Simulation summary

C7H6CuIN4 [C2] by r2SCAN+rVV10 -> rigidity modulus 7.1 GPa, Young's modulus (Y) 18.8 GPa, Poisson coefficient 0.32, density 2.48 g/cm^3, bulk modulus −V(∂P/∂V) 16.2 GPa, universal anisotropy index A^U 3.4
YRh₅ [P6/mmm] by r²SCAN -> real part ε1 of the complex permittivity for 633 nm light -14, imaginary dielectric function ε2(633 nm) 22
V₆Mo₅Ge [Immm] by r²SCAN -> bulk elastic modulus 226 GPa
Ag₂CuVTe₄ [P4̄2m] by r2SCAN+rVV10 -> bulk elastic modulus 26 GPa
ordered Sc₂Te₂.₅Se₀.₅ [C2/m] by r2SCAN+rVV10 -> elastic stiffness constant C44 27.4 GPa, elastic stiffness constant C55 20.4 GPa, elastic stiffness constant C66 26.3 GPa, elastic stiffness constant C15 1.9 GPa, elastic stiffness constant C25 -1.6 GPa, elastic stiffness constant C35 -2.2 GPa
La₆IrSe₃S₂ [C2/m], 193Ir Mössbauer spectrum by r2SCAN+rVV10 -> Ir isomer shift δ (vs. Ir metal) 3.69 mm/s
Y₃Ir₈B₆ [Fmmm] by r²SCAN -> interband ε2 at 3 eV 15, interband ε2 at 5 eV 9.5
ordered ScSe₀.₅S₀.₅ [P6₃/mmc] by r²SCAN -> width of the energy range where the principal components of Re ε differ in sign 0.00 eV, average interband ε₂ between 800 and 2500 nm 32